We ran LAK on r2SCAN geometries on an O atom (bonded to 1 In and 3 Ga; 2.81 Å from the defect) at interstitial H (charge +1; as a hydroxyl; nearest metals Ga at 2.4 Å, In at 2.6 Å, In at 2.7 Å, In at 2.9 Å and Ga at 3.1 Å) in a-InGaO (In:Ga = 1:2) (remark: such values missed their lab check; a learned potential made the glass) and found that its quadrupole coupling C_Q of ¹⁷O is -2.38 MHz.
We ran HSE06 on r2SCAN geometries on an O atom (bonded to 1 In, 1 Ga and 1 Zn; 3.70 Å from the defect) at interstitial H (charge -1; as a hydroxyl; nearest metals Zn at 2.3 Å, Zn at 2.4 Å, Zn at 2.5 Å, In at 2.9 Å and Zn at 2.9 Å) in amorphous In-Ga-Zn oxide (In:Ga:Zn = 5:1:6) (remark: such values missed their lab check; a learned potential made the glass; it may ionize in a larger cell; metals trap two of the electrons, and in HSE06 such forms are almost never as stable as charge +1; includes a lasting rearrangement of the glass) and found that its quadrupole coupling C_Q of ¹⁷O is 5.41 MHz.
When an O atom (bonded to 1 In and 2 Ga; 2.82 Å from the defect) at interstitial H (charge -1; as H on metal; nearest metals Ga at 1.6 Å, In at 1.9 Å, Ga at 2.9 Å, In at 3.3 Å and Ga at 3.4 Å) in amorphous 2:3:1 indium-gallium-zinc oxide is calculated with HSE06 on r2SCAN geometries (remark: such values missed their lab check; a learned potential made the glass; usually not the lowest form at this charge; includes a lasting rearrangement of the glass), the quadrupole coupling C_Q of ¹⁷O is 4.61 MHz.
When an O atom (bonded to 1 In and 3 Zn; 3.91 Å from the defect) at interstitial H (charge +1; as a hydroxyl; nearest metals Zn at 2.3 Å, Zn at 2.4 Å, Zn at 2.6 Å, Zn at 2.7 Å and Zn at 2.8 Å) in a-InZnO (In:Zn = 1:5) is calculated with LAK on r2SCAN geometries (remark: such values missed their lab check; a learned potential made the glass; includes a lasting rearrangement of the glass), the quadrupole coupling C_Q of ¹⁷O is -2.95 MHz.
We ran r2SCAN on an O atom (bonded to 4 Zn; 2.58 Å from the defect) at an O vacancy holding one H (charge -1; as H on metal; the missing O was bonded to 1 In and 3 Zn; nearest metals Zn at 1.7 Å, In at 1.8 Å, Zn at 2.2 Å, Zn at 2.5 Å and Zn at 3.5 Å) in amorphous 1:1:2 indium-gallium-zinc oxide (remark: such values missed their lab check; a learned potential made the glass; it may ionize in a larger cell; metals trap two of the electrons, and in HSE06 such forms are almost never as stable as charge +1) and found that its quadrupole coupling C_Q of ¹⁷O is 2.22 MHz and its field-gradient asymmetry η is 0.40.
When an O atom (bonded to 3 In and 2 Zn at 2.11 to 2.32 Å) in amorphous In-Zn oxide (In:Zn = 1:2) (defect-free, quenched sample 5) is calculated with LAK on r2SCAN geometries (remark: such values missed their lab check; a learned potential made the glass), the quadrupole coupling C_Q of ¹⁷O is -2.04 MHz.
When an O atom (bonded to 1 In, 1 Ga and 1 Zn at 1.84 to 2.00 Å) in amorphous 1:4:1 indium-gallium-zinc oxide (sample 6, generated by quenching, no defect introduced) is calculated with r2SCAN with semicore states (remark: such values missed their lab check; a learned potential made the glass), the quadrupole coupling C_Q of ¹⁷O is 5.36 MHz.
When an O atom (bonded to 2 In and 2 Zn; 2.89 Å from the defect) at an O vacancy holding two H (charge 0; as two H on metals; the missing O was bonded to 3 In and 1 Zn; nearest metals In at 1.7 Å, Zn at 2.3 Å, In at 2.4 Å, In at 2.7 Å and In at 3.6 Å) in a-InZnO (In:Zn = 1:3) is calculated with LAK on r2SCAN geometries (remark: such values missed their lab check; a learned potential made the glass), the quadrupole coupling C_Q of ¹⁷O is 2.57 MHz.